DFT results

Compound & Case & Theory & Remark & Standard Gibbs free energy change at 25 °C [kJ mol⁻¹] \\
\hline
the aqueous conversion of [Co(NH3)3(H2O)3]²⁺ (octahedral, quartet) to [Co(NH3)3(H2O)3]²⁺ (octahedral, doublet) & - & r²SCAN-D4/SMD//B3LYP-D4 with no outer waters & not checked against measurements & 18.7 \\
aqueous conversion of [Sc(C2H5O7P2)(OH)(H2O)3]⁻ (octahedral, singlet, ligand bound by 2 phosphoryl O, protonated at alcohol O and phosphoryl O) to [Sc(C2H5O7P2)(OH)(H2O)4]⁻ (capped trigonal prismatic, singlet, ligand bound by 2 phosphoryl O, protonated at alcohol O and phosphoryl O) & balanced by liquid water; ligand, in any protonation state: 1-hydroxyethane-1,1-diphosphonate & ωB97M-V/SMD//B3LYP-D4 with 12 explicit outer waters and a learned potential's vibrations & not checked against measurements; unsure by about 10 kJ/mol & 28.0 \\
the aqueous conversion of [NbO(OH)3(H2O)2] (distorted octahedral, singlet) to [NbO(OH)3(H2O)] (trigonal bipyramidal, singlet) & balanced by liquid water & PBE0-D3(BJ)/SMD//B3LYP-D4 with no outer waters & not checked against measurements & -6.0 \\
aqueous conversion of [MoO2(HPO4)(OH)(H2O)2]⁻ (distorted octahedral, singlet, ligand bound by 1 phosphoryl O, protonated at phosphoryl O) to [MoO2(HPO4)(OH)(H2O)]⁻ (octahedral, singlet, ligand bound by 2 phosphoryl O, protonated at phosphoryl O) & balanced by liquid water; ligand, in any protonation state: phosphate & ωB97M-V/SMD//B3LYP-D4 with no outer waters & not checked against measurements & -8.2 \\
the aqueous conversion of [Co(CN)(H2O)5]⁺ (octahedral, quartet, ligand bound by 1 C) to [Co(CN)(H2O)4]⁺ (trigonal bipyramidal, quartet, ligand bound by 1 C) & balanced by liquid water; ligand, in any protonation state: cyanide & r²SCAN-D4/SMD//B3LYP-D4 with no outer waters & not checked against measurements & 15.4 \\
aqueous conversion of [Ga(C6H5N3)(OH)(H2O)4]²⁺ (octahedral, singlet, ligand bound by 1 ring N, protonated at ring N) to [Ga(C6H5N3)(OH)(H2O)3]²⁺ (trigonal bipyramidal, singlet, ligand bound by 1 ring N, protonated at ring N) & balanced by liquid water; ligand, in any protonation state: benzotriazole & LC-ωPBE-D3(BJ)/SMD//B3LYP-D4 with no outer waters & not checked against measurements & 11.4 \\
aqueous conversion of [Ni(C6H5O2)(H2O)4]⁺ (octahedral, triplet, ligand bound by 1 phenolic O and 1 phenolic OH, protonated at coordinated phenolic O) to [Ni(C6H5O2)(H2O)5]⁺ (octahedral, triplet, ligand bound by 1 phenolic O, protonated at phenolic O) & balanced by liquid water; ligand, in any protonation state: catecholate & ωB97M-V/SMD//B3LYP-D4 with 12 explicit outer waters and a learned potential's vibrations & not checked against measurements; unsure by about 10 kJ/mol & 4.0 \\
aqueous conversion of [VO2(C3H4O4)(H2O)3]⁺ (distorted octahedral, singlet, ligand bound by 1 carboxyl O, protonated at carboxyl O ×2) to [VO(C3H4O4)(OH)2(H2O)]⁺ (octahedral, singlet, ligand bound by 2 carboxyl O, protonated at carboxyl O ×2) & balanced by liquid water; ligand, in any protonation state: malonate & LC-ωPBE-D3(BJ)/SMD//B3LYP-D4 with no outer waters & not checked against measurements & 0.3 \\
aqueous conversion of [Ga(C2H8N2)2(H2O)2]³⁺ (octahedral, singlet, ligand bound by 4 amine N) to [Ga(C2H8N2)(C2H9N2)(OH)(H2O)]³⁺ (trigonal bipyramidal, singlet, ligand bound by 3 amine N, protonated at amine N) & balanced by liquid water; ligand, in any protonation state: ethylenediamine & PBE0-D3(BJ)/SMD//B3LYP-D4 with no outer waters & not checked against measurements & 16.4 \\
aqueous conversion of [Sn(C5H7O2)(OH)3(H2O)] (distorted octahedral, singlet, ligand bound by 2 carbonyl O) to [Sn(C5H7O2)(OH)3] (trigonal bipyramidal, singlet, ligand bound by 2 carbonyl O) & balanced by liquid water; ligand, in any protonation state: acetylacetonate & r²SCAN-D4/SMD//B3LYP-D4 with no outer waters & not checked against measurements & 18.7 \\
the aqueous conversion of [CoCl(OH)(H2O)3] (trigonal bipyramidal, quartet) to [CoCl(OH)(H2O)4] (octahedral, quartet) & balanced by liquid water & ωB97M-V/SMD//B3LYP-D4 with no outer waters & not checked against measurements & 5.6 \\
aqueous conversion of [Ta(NO3)(OH)4(H2O)] (distorted octahedral, singlet, ligand bound by 1 O) to [Ta(NO3)(OH)4] (octahedral, singlet, ligand bound by 2 O) & balanced by liquid water; ligand, in any protonation state: nitrate & LC-ωPBE-D3(BJ)/SMD//B3LYP-D4 with no outer waters & not checked against measurements & 7.5 \\
aqueous conversion of [Cu(C2H4N4)(OH)(H2O)3]⁺ (square pyramidal, doublet, ligand bound by 1 ring N, protonated at ring N) to [Cu(C2H3N4)(H2O)4]⁺ (square pyramidal, doublet, ligand bound by 1 ring N) & balanced by liquid water; ligand, in any protonation state: 3-amino-1,2,4-triazole & ωB97M-V/SMD//B3LYP-D4 with 12 explicit outer waters and a learned potential's vibrations & not checked against measurements; unsure by about 10 kJ/mol & 10.0 \\
aqueous conversion of [Ti(C4H3O5)(OH)(H2O)2] (distorted octahedral, singlet, ligand bound by 1 alcohol O and 2 carboxyl O) to [Ti(C4H5O5)(OH)3] (octahedral, singlet, ligand bound by 1 alcohol OH and 2 carboxyl O, protonated at carboxyl O and coordinated alcohol O) & balanced by liquid water; ligand, in any protonation state: L-malate & PBE0-D3(BJ)/SMD//B3LYP-D4 with no outer waters & not checked against measurements & 13.1 \\
aqueous conversion of [Ru(C3H2O4)2(H2O)2]⁻ (octahedral, doublet, ligand bound by 4 carboxyl O) to [Ru(C3H2O4)(C3H3O4)(OH)(H2O)2]⁻ (octahedral, doublet, ligand bound by 3 carboxyl O, protonated at carboxyl O) & balanced by liquid water; ligand, in any protonation state: malonate & LC-ωPBE-D3(BJ)/SMD//B3LYP-D4 with no outer waters & not checked against measurements & 32.0 \\
aqueous conversion of [Ba(C2H4NO2)(H2O)8]⁺ (tricapped trigonal prismatic, singlet, ligand bound by 1 carboxyl O) to [Ba(C2H4NO2)(H2O)7]⁺ (dodecahedral, singlet, ligand bound by 1 carboxyl O) & balanced by liquid water; ligand, in any protonation state: glycinate & ωB97M-V/SMD//B3LYP-D4 with 12 explicit outer waters and a learned potential's vibrations & not checked against measurements; unsure by about 10 kJ/mol & 13.0 \\